Computed values

Within transition-state theory on r2SCAN+rVV10, tricarbonyl(trimethylenemethane)ruthenium adsorbed on a full inhibitor layer of 1-octanethiol (bound by OctSH → C8H17S* + ½ H2; 6.1 per nm²), less one molecule per cell, on bare Cu(111) (1.48 nm² cell, gas at 10 Pa) (remark: not checked against measurements; with estimated vibrations) is found to have a base-10 logarithm of the equilibrium fractional coverage of the intact adsorbate at 250 °C, without reactions of -8.8. (ethylcyclopentadienyl)(pyrrolyl)ruthenium adsorbed on a full inhibitor layer of (dimethylamino)trimethylsilane (bound by SiMe3(NMe2) + H* → SiC3H9* + C2H7N; 0.7 per nm²) on methylated amorphous SiO$_{2}$ as a model for SiOCH, with 2.8 Si–CH$_{3}$ nm⁻² and 1.4 OH nm⁻² (1.45 nm² surface unit cell, gas-phase pressure of 10 Pa) was studied in transition-state theory on optB88-vdW//r2SCAN+rVV10 (remark: not checked against measurements; one patch of a glass that a learned potential made; the slab may have a lower form; with estimated vibrations), where its base-10 logarithm of the equilibrium fractional coverage of the intact adsorbate at 250 °C, without reactions equals -6.1. Bis(ethylcyclopentadienyl)ruthenium adsorbed on a full inhibitor layer of benzotriazole (bound by benzotriazole + NH2* → C6H4N3* + NH3; 3.4 per nm²), less one molecule per cell, on a-Si$_{3}$N$_{4}$ surface bearing 4.3 NH$_{2}$ groups and 4.3 NH groups per nm² (1.16 nm² surface unit cell, gas-phase pressure of 10 Pa) was studied in transition-state theory on HSE06-D3(BJ)//r2SCAN+rVV10 (remark: not checked against measurements; one patch of a glass that a learned potential made; the slab has a lower form; with estimated vibrations), where its base-10 logarithm of the equilibrium fractional coverage of the intact adsorbate at 250 °C, without reactions equals -4.4. Within transition-state theory on HSE06-D3(BJ)//r2SCAN+rVV10, MoO2Br2 adsorbed on a full inhibitor layer of acetylacetone (enol) (bound by Hacac + OH* → C5H7O2* + H2O; 3.6 per nm²), less one molecule per cell, on amorphous Al2O3 with 7.2 OH per nm² (1.11 nm² cell, gas at 10 Pa) (remark: not checked against measurements; one patch of a glass that a learned potential made; the slab has a lower form; with estimated vibrations) is found to have a base-10 logarithm of the equilibrium fractional coverage of the intact adsorbate at 400 °C, without reactions of -4.8. Within transition-state theory on optB88-vdW//r2SCAN+rVV10, tricarbonyl(1,3-cyclohexadiene)ruthenium adsorbed on a full inhibitor layer of acetic acid (bound by AcOH → C2H3O2* + ½ H2; 7.6 per nm²) on bare Ru(0001) surface (1.57 nm² surface unit cell, gas-phase pressure of 10 Pa) (remark: not checked against measurements; with estimated vibrations) is found to have a base-10 logarithm of the equilibrium fractional coverage of the intact adsorbate at 250 °C, without reactions of -9.3. Within transition-state theory on HSE06-D3(BJ)//r2SCAN+rVV10, tetrakis(dimethylamido)hafnium adsorbed on amorphous TiO2 with 4.1 OH per nm² (1.46 nm² cell, gas at 10 Pa) (remark: not checked against measurements; one patch of a glass that a learned potential made) is found to have a base-10 logarithm of the equilibrium fractional coverage of the intact adsorbate at 250 °C, without reactions of 0.0. MoCl5 adsorbed on a full inhibitor layer of benzotriazole (bound by benzotriazole → C6H5N3*; 2.0 per nm²) on bare W(110) surface (1.48 nm² surface unit cell, gas-phase pressure of 10 Pa) was studied in transition-state theory on r2SCAN+rVV10 (remark: not checked against measurements; with estimated vibrations), where its base-10 logarithm of the equilibrium fractional coverage of the intact adsorbate at 400 °C, without reactions equals 0.0. Within transition-state theory on rev-vdW-DF2//r2SCAN+rVV10, dicarbonyl(methylcyclopentadienyl)(nitrosyl)molybdenum adsorbed on a full inhibitor layer of acetic acid (bound by AcOH → C2H3O* + O* + ½ H2; 3.9 per nm²), less one molecule per cell, on bare Mo(110) surface (1.54 nm² surface unit cell, gas-phase pressure of 10 Pa) (remark: not checked against measurements; with estimated vibrations) is found to have a base-10 logarithm of the equilibrium fractional coverage of the intact adsorbate at 250 °C, without reactions of 0.0. HfCl4 adsorbed on a full inhibitor layer of acetylacetone (enol) (bound by Hacac + OH* → C5H7O2* + H2O; 3.1 per nm²) on a-Ta$_{2}$O$_{5}$ with an OH site density of 4.7 sites/nm² (1.27 nm² surface unit cell, gas-phase pressure of 10 Pa) was studied in transition-state theory on ωB97M-V//r2SCAN+rVV10 (remark: not checked against measurements; one patch of a glass that a learned potential made; the slab has a lower form; with estimated vibrations), where its base-10 logarithm of the equilibrium fractional coverage of the intact adsorbate at 250 °C, without reactions equals 0.0. Within transition-state theory on rev-vdW-DF2//r2SCAN+rVV10, pyridine adsorbed on AlN(0001) with 0.75 ML NH$_{2}$ + 0.25 ML NH$_{3}$ on the surface Al atoms (1.00 nm² surface unit cell, gas-phase pressure of 10 Pa) (remark: not checked against measurements; the polar slab has an unscreened field) is found to have a base-10 logarithm of the equilibrium fractional coverage of the intact adsorbate at 250 °C, without reactions of -8.2. Within transition-state theory on r2SCAN+rVV10, MoO2Cl2 adsorbed on a full inhibitor layer of (dimethylamino)trimethylsilane (bound by SiMe3(NMe2) + H* → SiC3H9* + C2H7N; 3.4 per nm²), less one molecule per cell, on (OH + H)/Si(100)-(2×1) (1 OH and 1 H per dimer, all OH on the same side of the row) (1.18 nm² surface unit cell, gas-phase pressure of 10 Pa) (remark: not checked against measurements; with estimated vibrations) is found to have a base-10 logarithm of the equilibrium fractional coverage of the intact adsorbate at 400 °C, without reactions of -7.9. MoCl5 adsorbed on a full inhibitor layer of 3-hexyne (bound by hexyne → C6H9* + ½ H2; 2.8 per nm²), less one molecule per cell, on bare (100) face of TiN (1.78 nm² surface unit cell, gas-phase pressure of 10 Pa) was studied in transition-state theory on optB88-vdW//r2SCAN+rVV10 (remark: not checked against measurements; its electronic state is in doubt; with estimated vibrations), where its base-10 logarithm of the equilibrium fractional coverage of the intact adsorbate at 400 °C, without reactions equals 0.0. HfCl4 adsorbed on a full inhibitor layer of butylamine (bound by BuNH2 + OH* → C4H10N* + H2O; 4.2 per nm²), less one molecule per cell, on a-HfO$_{2}$ with an OH site density of 6.7 sites/nm² (1.19 nm² surface unit cell, gas-phase pressure of 10 Pa) was studied in transition-state theory on rev-vdW-DF2//r2SCAN+rVV10 (remark: not checked against measurements; one patch of a glass that a learned potential made; with estimated vibrations), where its base-10 logarithm of the equilibrium fractional coverage of the intact adsorbate at 250 °C, without reactions equals 0.0.